formula & symmetry & case & functional & remark & result \\
\hline
an antiparallel bilayer of CdI2-type ZnBr2 on ZrS2 in AbC BaC stacking & - & sites lettered from the bottom, anions in capitals, strained to a common lattice & r2SCAN+rVV10 & not checked against measurements & E − E(AbC AcB) 9.27 meV per unit cell; interlayer spacing d (between the facing atomic planes) 3.215 angstrom; ΔV (top vacuum − bottom vacuum) 66.8 mV; rigid-layer shear mode frequency 13.3 cm^-1; interlayer breathing mode of rigid layers 32.9 cm^-1; Δn$_e$ transferred from the lower to the upper layer -1.80 ×10¹² cm⁻² \\
amorphous SiO$_2$ with a free OH density of 1.4 nm⁻² & - & etch step (*O)3Si(OH) + HF(g) + NH3(g) → (*O)2SiF(OH) + *OH + NH3(g) (HF breaking the Si-O back bond, with NH3 as the proton's relay), four-coordinate Si site, Si-O = 1.62/1.63/1.65/1.66 Å in the initial state, 1.66 Å bond dissociates, 1.45 nm² periodic cell & HSE06-D3(BJ)//r2SCAN+rVV10 with a ωB97M-V cluster correction & not checked against measurements; one patch of a glass that a learned potential made; one site of one small amorphous model; other bonds change too; the surface is metastable, as it has a lower form & overall reaction energy (isolated reactants to isolated products) -2.01 eV; E$_{des}$ of the gaseous product 0.68 eV \\
an O vacancy near the interface of orthorhombic Hf0.5Zr0.5O2(100) on amorphous Al2O3 & - & 5.9 Å into the orthorhombic Hf0.5Zr0.5O2 from interface 1, total charge 0, reaction: among the atoms of the O vacancy + H2, a step that breaks Zr-H and Hf-H and forms Hf-H & HISS & one path at one site in one model; a more direct path may be much lower; a doubtful saddle; no saddle lies above both ends; not checked against measurements & saddle-point energy relative to the neutral site and H$_2$ at infinite separation -0.33 eV \\
P6₃mc phase of ZnO with 1.39% of its zinc atoms replaced by manganese (5.9×10²⁰ cm⁻³) & - & periodic charge-neutral doping, pristine r2SCAN lattice constants, SOC not included & DFT-r2SCAN & not checked against measurements & computed lowest maj.-spin in-gap IB mean energy, E − E$_{VBM}$ 0.07 eV; computed E$_{min}$(IB, majority spin) − E$_{VBM}$ for the lowest in-gap impurity band 0.07 eV; computed top of the lowest impurity band in the majority-spin channel in the band gap, measured from the valence band maximum 0.080 eV; occupancy of the lowest majority-spin impurity band in the band gap 100 %; share on Mn of the lowest majority-spin impurity band in the gap 63 %; share on Mn's neighbours of the lowest majority-spin impurity band in the gap 16 % \\
anatase TiO$_2$ & - & V$_{\mathrm{Ti}}$, spin magnetic moments of 1 and 0 μB in charge states -3 and -4, respectively & DD-r2SCAN & one charge is never the lowest (negative U); from an extrapolated curve; such values missed their lab check & Franck–Condon energy E$_{FC}$ in final charge state -3, from the ground-state geometry of initial charge state -4 1.34 eV; electron–phonon coupling strength (Huang–Rhys factor) in charge state -3, from the geometry of charge state -4 28 \\
HfZrO4 & Pc & Mg on Hf's site next to a vacancy of O, an ordered alloy, in its lowest form at each charge & DFT-r2SCAN & its two charges lie on unlike sites or axes; not checked against measurements & ε(2-/-) − E$_v$ 3.72 eV; pressure coefficient of the (-1/-2) charge transition level with respect to the valence band edge -10 meV/GPa; pressure coefficient of E$_C$ − ε(-1/-2) 23 meV/GPa \\
Ru & P6$_3$/mmc, No. 194 & ordered alloy formed by replacing 1 out of every 16 Ru atoms with Be, P$\bar{6}$m2 Ru$_{15}$Be cell, zero net charge, [0001] tensile loading, transverse and shear stresses relaxed & DFT-r2SCAN & run without spin, though a magnetic state lies lower at the highest stress & ΔV/V$_0$ at 15% tensile strain 8.4 %; ΔV/V$_0$ at 17.5% tensile strain 9.8 % \\
monoclinic HfO$_2$ & P2$_1$/c, No. 14 & N$_{\mathrm{O}}$–Y$_{\mathrm{Hf}}$, charge -1, spin 1/2, on the O site with 4 Hf at a mean 2.20 Å, about C1 symmetry, nucleus: Hf with 6 O at 2.04 to 2.30 Å and 1 N at 2.15 Å, 2.15 Å from the atom with the most spin & DD-PBE0 on HSE06 geometries & this charge is never the stable one & atomic spin population (Voronoi partitioning) -0.004 electrons \\
tetragonal (P42/nmc) HfO2 with Na on 6.25% of the cation sites and compensating vacancies on 4.69% of the O sites & - & stress-free, one quasi-random Hf30Na2O61 cell & HSE06 on r2SCAN+rVV10 geometries & the same calculation in r2SCAN+rVV10 missed its lab check; the tetragonal cell is distorted, and is tetragonal only on average & relative energy with respect to the ferroelectric Pca2_1 phase -42.4 meV per formula unit \\
ordered In$_{0.5}$Al$_{0.5}$P & P$\bar{4}$m2, No. 115 & Y$_{\mathrm{Al}}$ & DD-RSH-CAM & - & shortest Y–P bond length, q = 0 2.67 angstrom; displacement of Y from the lattice site in charge state 0 0.01 angstrom \\
Ta in place of one Ni atom in the top plane of the ferromagnetic Ni(100) surface & - & - & BEEF-vdW on rescaled rev-vdW-DF2 geometries & the same calculation in rev-vdW-DF2 missed its lab check on pure metals & Ta-on-Ni substitutional formation energy E$_{form}$ with chemical potentials from the elemental solids (Ni ferromagnetic) -0.47 eV; ΔE$_{seg}$ (this site minus the equivalent site at 5.2 Å depth) 0.44 eV \\
(0001) surface of β-Si$_3$N$_4$ bearing 6.0 NH$_2$ and 6.0 NH per square nanometer & - & gain peak (mostly the O-C stretch of CH3 bonded to O) in the infrared difference spectrum (after less before, reacting groups only, field normal to the surface, 20 cm-1 line width) of the step N-H* + SiPh(OMe)3 → N-SiPh(OMe)2* + MeOH, 1.5 nm² supercell & r2SCAN+rVV10 & not checked against measurements; the product may have lower forms & IR band strength gained per cell, quoted for a single line with the same peak height 65 km/mol \\
LiF(100) & - & ligand transfer F* + SiCl3(CH3) → Cl* + SiFCl2(CH3), which hands Cl to a top Li atom (originally bonded to 5 F), 1.18 nm² cell & r2SCAN+rVV10 & this method missed its lab check on barriers; a lower path may exist; the product has a lower form & overall energy barrier, desorption included (largest energy rise from any state to any later state) 1.87 eV \\
a shorted capacitor of polar (Pca21) HfO2 (111) between Ru(0001) electrodes & - & 6 cation planes thick, hcp Ru strained to fit the film, abrupt single-domain model, polarization counted from cubic fluorite, with 1 O added for each outermost cation at its top interface, polarized away from the top interface & RPBE on r2SCAN+rVV10 geometries & not checked against measurements & ΔΦ$_{Bn}$ (top interface, vs. stoichiometric interface) 0.77 eV \\
ZrO$_2$ in the polar orthorhombic Pca2_1 phase & - & lattice-matched to the polar phase's (011) plane under +2% biaxial strain, in its own preferred orientation by energy & HSE06 on r2SCAN+rVV10 geometries & not checked against measurements & computed VBM–CBM gap 5.47 eV \\
GaN & - & Sc$_{\mathrm{Ga}}$–V$_{\mathrm{N}}$, charge -1, spin 1, about Cs symmetry, nucleus: N with 4 Ga at 1.94 to 1.99 Å, 4.33 Å from the atom with the most spin, mean of 2 alike & DFT-HSE06 & the ground state is unsure & isotropic part of the nitrogen-14 hyperfine tensor 7.62 MHz; dipolar hyperfine coupling T of ¹⁴N (A∥ = A$_{iso}$ + 2T) 0.87 MHz; quadrupolar coupling constant C$_Q$ for nitrogen-14 0.18 MHz; η$_{EFG}$ 0.72; atomic spin population (Voronoi partitioning) 0.035 electrons; atomic s spin population ρ$_s$ (PAW sphere) 0.005 electrons \\
Ge & - & B$_{\mathrm{Ge}}$–N$_{\mathrm{Ge}}$, spin magnetic moments of 0 and 1 μB in charge states 0 and -1, respectively & r2SCAN + one-dimensional multiphonon theory with HSE06 coupling & the pair isn't bound at some charges; from an extrapolated curve; other routes probably dominate; such values missed their lab check badly, and real capture can be far faster & electron trapping cross-section at 300 K, direct multiphonon mechanism, trap charge 0 before capture 1.8e-14 cm²; direct NMP hole capture cross section, 300 K, charge state -1 5.6e-17 cm² \\
c-In$_2$O$_3$ & - & Zn$_{\mathrm{In}}$, indium site with C2 site symmetry, charge-neutral, 1 unpaired electron & DFT-r2SCAN & sensitive to a small gap between the defect's levels & radial force constant k$_r$ between Zn and each of its 2 nearest O neighbours 3.2 eV/Å²; Zn–O bond-stretching force constant k (3rd–4th closest O atoms) 0.7 eV/Å²; Zn–O stretching force constant for the 5th to 6th nearest O atoms -0.1 eV/Å² \\
stack of bcc vanadium (110) topped by hcp ruthenium (0001) & - & bottom layer first, strain at most 2.5%, close-packed rows parallel & DFT-PBEsol & the same calculation in r2SCAN missed its lab check; an idealized interface & work of adhesion between the lower V and the upper Ru 5.96 J m-2 \\
alpha-Al$_2$O$_3$ & R$\bar{3}$c, No. 167 & C$_{\mathrm{Al}}$–V$_{\mathrm{O}}$, spin magnetic moments of 1 and 0 μB in charge states +2 and +1, respectively & DFT-r2SCAN & one charge is never the lowest (negative U); this method missed its lab check & ε(+/2+) − E$_v$ 1.79 eV; E$_c$ − ε(+/2+) 5.36 eV \\
Ga$_2$O$_3$ in the amorphous phase & - & O atom (bonded to 3 Ga; 3.31 Å from the defect) at an O vacancy holding one H (charge +1; as H on metal; the missing O was bonded to 3 Ga; nearest metals Ga at 1.7 Å, Ga at 2.1 Å, Ga at 2.3 Å, Ga at 3.3 Å and Ga at 3.3 Å) & DFT-r2SCAN & such values missed their lab check; a learned potential made the glass & ¹⁷O quadrupolar coupling constant C_Q 5.72 MHz; quadrupolar asymmetry 0.13 \\
amorphous indium gallium zinc oxide with an atomic ratio of In:Ga:Zn = 2:1:2 & - & O atom (neighbours Ga at 1.81 Å (which has 4 O), Zn at 2.01 Å (3 O), In at 2.43 Å (6 O), In at 2.51 Å (6 O); 3.15 Å from the defect) at an O vacancy (charge 0; the missing O was bonded to 3 In and 1 Zn; nearest metals In at 1.7 Å, Zn at 1.8 Å, In at 2.1 Å, In at 2.6 Å and Zn at 3.5 Å), broadening of 1 eV, energy axis shifted so the ZnO peak matches experiment & r2SCAN with a full core hole & such values missed their lab check; a learned potential made the glass & O K-edge absorption onset at a cross section of 0.25 Mb 531.85 eV; centroid energy of the O K-edge absorption spectrum between 528 and 548 eV 538.22 eV; photon energy of the 1st of 2 absorption maxima at the oxygen K edge 533.4 eV; energy of the 2nd of 2 maxima in the oxygen K-edge X-ray absorption spectrum 538.9 eV \\
polar orthorhombic ZrO$_2$ with Ti substituting for 12.5% of the cations & - & Zr$_{28}$Ti$_4$O$_{64}$ SQS (one configuration), (111) film strained biaxially by 0%, collective polarization reversal, anions crossing the cation planes, Pbcm-mediated & r2SCAN+rVV10 & - & transition-state cell volume normalized per cation site 32.75 Å³; computed VBM–CBM gap (at the transition state) 3.40 eV \\
Ni$_2$Si & Pnma, No. 62 & Ar diffusing interstitially, parallel to [010], the direction of highest diffusivity, at equilibrium Ar replaces one Si and pushes it off its site & r2SCAN + harmonic transition-state theory & not checked against measurements; the whole cell distorts with the interstitial, so it may depend much on the cell's size; the small cell strains the interstitial, raising its energy; the small cell strains the saddle, raising its energy; one hop wasn't confirmed by a DFT saddle, so a barrier may be higher; a lower path may have been missed; most of the impurity would be trapped at vacancies, so a measured diffusivity would be lower; reaching this path from the most stable site may cost more & log₁₀ D (D in m²/s) at 100 °C -18.8; log₁₀ D (D in m²/s) at 400 °C -13.6; log₁₀ D (D in m²/s) at 800 °C -11.2; Arrhenius activation energy E$_a$ of diffusion at 400 °C 0.85 eV; log10 of the diffusion pre-exponential factor D$_0$ (m²/s) at 400 °C -7.3 \\
CH$_3$OH* dissociation to CH$_3$O* + H* on CH$_2$CHCH$_2$/Mo(321) with 2.7 CH$_2$CHCH$_2$ species/nm² & - & 1.11 nm² surface supercell & harmonic transition-state theory on optB88-vdW//rev-vdW-DF2 & the same calculation in rev-vdW-DF2 missed its lab check on clean surfaces' barriers & base-10 logarithm of the forward reaction rate constant in s⁻¹ at 200 °C 13.0; base-10 logarithm of the forward reaction rate constant in s⁻¹ at 300 °C 13.1; base-10 logarithm of the forward reaction rate constant in s⁻¹ at 400 °C 13.1 \\
SiC & P6$_3$mc, No. 186 & Nb_Si at the C-core 30° Shockley partial in the basal plane, 4H polytype, Burgers vector 1/3⟨1-100⟩, line along ⟨11-20⟩, glide plane (0001), core structure: glide set, with its core atoms paired along the line, one defect per 12.3 Å of line & DFT-r2SCAN & - & nearest-neighbour distance of Nb in the bulk, charge state +1 2.02 angstrom; Löwdin charge of Nb in the bulk, charge state +1 1.23 e \\
reaction Ir(EtCp)(CO)2* → Ir(CO)2* + (EtCp)* on Ir(111) precovered with 5.6 NH per nm² & - & 1.61 nm² surface supercell & harmonic transition-state theory on optB88-vdW//rev-vdW-DF2 & the same calculation in rev-vdW-DF2 missed its lab check on clean surfaces' barriers; the layer has a lower arrangement that the search missed; the barrier may be too high, as the path starts above the reactants' lowest state; the layer rearranges into a higher form than its reference, and a lower one may exist; the search may have missed a lower arrangement of the layer; no saddle, and the path may rise further; may be too fast, as any rise to the separated fragments isn't counted & common logarithm of the reaction probability per surface collision from the gas phase at 300 °C, layer blocking not included 0.0 \\
C & Fd$\bar{3}$m, No. 227 & Nb$_{\mathrm{C}}$, charge 0, spin 1/2, about D2d symmetry, nucleus: C with 4 C at 1.53 to 1.55 Å, 4.39 Å from the atom with the most spin, mean of 8 alike & DFT-HSE06 & - & isotropic HFCC for ¹³C 2.13 MHz; dipolar part of the ¹³C hyperfine interaction, (A∥ − A$_{iso}$)/2 0.24 MHz; atomic spin population (Voronoi partitioning) 0.001 electrons \\
AlTi$_2$N & P6$_3$/mmc, No. 194 & Re diffusing by the vacancy mechanism, substituting for Al, as a complex with a vacant Al site & optB86b-vdW on r2SCAN geometries & not checked against measurements; activation energies built on it missed their lab check & barrier to migration parallel to the (001) plane 1.03 eV; highest saddle-point energy for solute jumps, relative to the most stable solute–vacancy pair 1.03 eV \\
Si & - & Sn$_{\mathrm{Si}}$–Zn$_{\mathrm{Si}}$, energetically preferred configuration in each charge state & DD-r2SCAN & the spin is unsure & algebraically smallest eigenvalue of P$_{ij}$, the elastic dipole tensor, in the 0 charge state (positive if the crystal expands) -3.3 eV; intermediate eigenvalue of the elastic dipole tensor in charge state 0 (positive for lattice expansion) 12.9 eV; largest eigenvalue of the defect force-dipole tensor at charge 0 (positive when the defect expands the lattice) 12.9 eV \\
AlTa$_2$C & P6$_3$/mmc, No. 194 & Au diffusing by the vacancy mechanism, substituting for Al, as a complex with a vacant Al site & optB86b-vdW on r2SCAN geometries & the same calculation in r2SCAN missed its lab check; diffusion in real samples may be far faster & equilibrium-vacancy diffusion activation energy with μ_Al set to bulk Al 3.63 eV \\
InP (F-43m) with F on 3.12% of the P sites (6.1×10²⁰ cm⁻³) & - & periodic array of neutral dopants, at the undoped r2SCAN+rVV10 lattice, site symmetry mm2, no spin-orbit coupling & TASK on r2SCAN geometries & not checked against measurements; another form is close in energy, and other methods may prefer it; one dopant per cell can't show mixed charge states & no. of free carriers per dopant (host conduction or valence band) 0.00 \\